First-principles data

When orthorhombic CaZn2GaAl (space group Imm2) is calculated with r2SCAN meta-GGA, the n(Zn 3d) per atom summed over filled states is 10, the mean energy of the filled zinc 3d states measured from the Fermi level is -7.49 eV, the n(Ga 4s) per atom summed over filled states is 1.4, the mean energy of the filled gallium 4s states measured from the Fermi level is -6.51 eV, the n(Ga 4p) per atom summed over filled states is 3.1 and the mean energy of the filled gallium 4p states measured from the Fermi level is -2.54 eV.

When tetragonal TlBi2O4Cl (space group P4/mmm) is calculated with r2SCAN meta-GGA, the n(Bi 6p) per atom summed over filled states is 1.4, the Bi 6p-band center vs. VBM (occupied states) is -3.31 eV, the n(Cl 3p) per atom summed over filled states is 5.6, the Cl 3p-band center vs. VBM (occupied states) is -1.99 eV, the n(O 2p) per atom summed over filled states is 4.9 and the O 2p-band center vs. VBM (occupied states) is -2.45 eV.

We ran r2SCAN meta-GGA on monoclinic In4GaSn4 (space group P2/m) and found that its n(In 5s) per atom summed over filled states is 1.2, its mean energy of the filled indium 5s states measured from the Fermi level is -4.96 eV, its n(In 5p) per atom summed over filled states is 1.8, its mean energy of the filled indium 5p states measured from the Fermi level is -3.54 eV, its n(Ga 4s) per atom summed over filled states is 1.4 and its mean energy of the filled gallium 4s states measured from the Fermi level is -5.42 eV.

When Sr5In2Bi (space group I4/mcm) is calculated with r2SCAN meta-GGA, the n(In 5s) per atom summed over filled states is 1.5, the mean energy of the filled indium 5s states measured from the Fermi level is -5.16 eV, the n(In 5p) per atom summed over filled states is 3.3, the mean energy of the filled indium 5p states measured from the Fermi level is -1.03 eV, the n(Bi 6s) per atom summed over filled states is 1.9 and the mean energy of the filled bismuth 6s states measured from the Fermi level is -10.51 eV.

When triclinic BaSrLaBiO6 (space group P-1) is calculated with r2SCAN meta-GGA, the n(Ba 5p) per atom summed over filled states is 5.9, the Ba 5p-band center vs. VBM (occupied states) is -10.35 eV, the n(La 5d) per atom summed over filled states is 1.3, the La 5d-band center vs. VBM (occupied states) is -1.91 eV, the n(La 4f) per atom summed over filled states is 0.3 and the La 4f-band center vs. VBM (occupied states) is -0.93 eV.

We ran r2SCAN meta-GGA on Rb6PaO6 (space group R-3) and found that its n(O 2p) per atom summed over filled states is 5.0 and its mean energy of the filled oxygen 2p states measured from the Fermi level is -1.21 eV.

We ran r2SCAN meta-GGA on rhombohedral Na3Y3TeS8 (space group R-3m) and found that its n(Y 4d) per atom summed over filled states is 1.7, its n(Te 5s) per atom summed over filled states is 2.0, its Te 5s-band center vs. VBM (occupied states) is -10.84 eV, its n(Te 5p) per atom summed over filled states is 2.9, its n(S 3p) per atom summed over filled states is 4.8 and its S 3p-band center vs. VBM (occupied states) is -2.01 eV.

When In3Te4 (space group P-43m) is calculated with r²SCAN+rVV10, the n(In 5s) per atom summed over filled states is 1.3, the mean energy of the filled indium 5s states measured from the Fermi level is -6.78 eV, the n(In 5p) per atom summed over filled states is 1.7, the n(Te 5s) per atom summed over filled states is 1.7, the mean energy of the filled tellurium 5s states measured from the Fermi level is -12.36 eV and the n(Te 5p) per atom summed over filled states is 4.3.

We ran r2SCAN meta-GGA on tetragonal Mg2Pd3Ag (space group P4/mmm) and found that its n(Pd 4d) per atom summed over filled states is 9.6, its mean energy of the filled palladium 4d states measured from the Fermi level is -2.91 eV, its n(Ag 4d) per atom summed over filled states is 9.9 and its mean energy of the filled silver 4d states measured from the Fermi level is -4.36 eV.

We ran r²SCAN+rVV10 on CaPtBr5 (space group C2/c) and found that its n(Pt 5d) per atom summed over filled states is 8.5, its mean energy of the filled platinum 5d states measured from the Fermi level is -3.46 eV, its n(Br 4p) per atom summed over filled states is 5.4 and its mean energy of the filled bromine 4p states measured from the Fermi level is -3.01 eV.

We ran r2SCAN meta-GGA on tetragonal Hf2Pd2Ge (space group P4/mbm) and found that its n(Hf 5d) per atom summed over filled states is 2.9, its mean energy of the filled hafnium 5d states measured from the Fermi level is -2.93 eV, its n(Pd 4d) per atom summed over filled states is 9.1, its mean energy of the filled palladium 4d states measured from the Fermi level is -4.33 eV, its n(Ge 4s) per atom summed over filled states is 1.5 and its mean energy of the filled germanium 4s states measured from the Fermi level is -8.85 eV.

When olivine LiFeAsO4 (space group Pnma) is calculated with r²SCAN+U, the n(O 2p) per atom summed over filled states is 5.1 and the O 2p-band center vs. VBM (occupied states) is -4.37 eV.

We ran r²SCAN+rVV10 on triclinic CsTlSnS3 (space group P-1) and found that its n(Cs 5p) per atom summed over filled states is 6.0, its Cs 5p-band center vs. VBM (occupied states) is -7.73 eV, its n(Tl 6s) per atom summed over filled states is 1.9, its Tl 6s-band center vs. VBM (occupied states) is -3.85 eV, its n(Tl 6p) per atom summed over filled states is 0.9 and its n(Sn 5s) per atom summed over filled states is 1.2.

When AgAu6Sn (space group Amm2) is calculated with r2SCAN meta-GGA, the n(Sn 5p) per atom summed over filled states is 2.9 and the mean energy of the filled tin 5p states measured from the Fermi level is -4.23 eV.

When monoclinic KAl(SO4)2 (space group C2/m) is calculated with r2SCAN meta-GGA, the n(O 2p) per atom summed over filled states is 4.9 and the O 2p-band center vs. VBM (occupied states) is -3.07 eV.

When orthorhombic La3YGe2C (space group Immm) is calculated with r2SCAN meta-GGA, the n(La 5d) per atom summed over filled states is 1.9, the n(La 4f) per atom summed over filled states is 0.2, the mean energy of the filled lanthanum 4f states measured from the Fermi level is -1.34 eV, the n(Y 4d) per atom summed over filled states is 1.8, the n(Ge 4s) per atom summed over filled states is 1.4 and the mean energy of the filled germanium 4s states measured from the Fermi level is -7.66 eV.

We ran r2SCAN meta-GGA on tetragonal LaRhPtAs2 (space group P4/nmm) and found that its n(La 5d) per atom summed over filled states is 2.1, its mean energy of the filled lanthanum 5d states measured from the Fermi level is -2.92 eV, its n(La 4f) per atom summed over filled states is 0.2, its mean energy of the filled lanthanum 4f states measured from the Fermi level is -2.01 eV, its n(Pt 5d) per atom summed over filled states is 8.8 and its mean energy of the filled platinum 5d states measured from the Fermi level is -4.24 eV.

We ran r²SCAN+rVV10 on tetragonal La5SiTe4 (space group I4/m) and found that its n(La 5d) per atom summed over filled states is 2.1, its n(La 4f) per atom summed over filled states is 0.2, its mean energy of the filled lanthanum 4f states measured from the Fermi level is -2.08 eV, its n(Si 3p) per atom summed over filled states is 3.0, its mean energy of the filled silicon 3p states measured from the Fermi level is -1.60 eV and its n(Te 5s) per atom summed over filled states is 1.6.

When orthorhombic Ta5Nb (space group Cmmm) is calculated with r2SCAN meta-GGA, the n(Ta 5d) per atom summed over filled states is 4.0, the mean energy of the filled tantalum 5d states measured from the Fermi level is -1.71 eV, the n(Nb 4d) per atom summed over filled states is 4.4 and the mean energy of the filled niobium 4d states measured from the Fermi level is -1.68 eV.

When AgZn8Ga2 (space group C2/m) is calculated with r2SCAN meta-GGA, the n(Ga 4p) per atom summed over filled states is 3.0 and the mean energy of the filled gallium 4p states measured from the Fermi level is -4.11 eV.

When monoclinic V2WPt8 (space group C2/m) is calculated with r2SCAN meta-GGA, the n(V 3d) per atom summed over filled states is 3.8, the mean energy of the filled vanadium 3d states measured from the Fermi level is -2.18 eV, the n(W 5d) per atom summed over filled states is 4.8, the mean energy of the filled tungsten 5d states measured from the Fermi level is -3.74 eV, the n(Pt 5d) per atom summed over filled states is 8.9 and the mean energy of the filled platinum 5d states measured from the Fermi level is -3.95 eV.

When tetragonal ordered RuSn0.5Si0.5 (space group P4/mmm) is calculated with r2SCAN meta-GGA, the n(Ru 4d) per atom summed over filled states is 7.6, the mean energy of the filled ruthenium 4d states measured from the Fermi level is -2.83 eV, the n(Sn 5s) per atom summed over filled states is 1.2, the mean energy of the filled tin 5s states measured from the Fermi level is -8.92 eV, the n(Sn 5p) per atom summed over filled states is 2.5 and the mean energy of the filled tin 5p states measured from the Fermi level is -4.99 eV.

When trigonal Ba2In6Sn (space group P-3m1) is calculated with r2SCAN meta-GGA, the n(Sn 5s) per atom summed over filled states is 1.4, the mean energy of the filled tin 5s states measured from the Fermi level is -7.38 eV, the n(Sn 5p) per atom summed over filled states is 2.8 and the mean energy of the filled tin 5p states measured from the Fermi level is -2.88 eV.

We ran r2SCAN meta-GGA on Au7GaSn2Sb2 (space group I4/mmm) and found that its n(Sn 5s) per atom summed over filled states is 1.7, its mean energy of the filled tin 5s states measured from the Fermi level is -7.34 eV, its n(Sn 5p) per atom summed over filled states is 2.6, its mean energy of the filled tin 5p states measured from the Fermi level is -3.24 eV, its n(Sb 5s) per atom summed over filled states is 1.9 and its mean energy of the filled antimony 5s states measured from the Fermi level is -9.26 eV.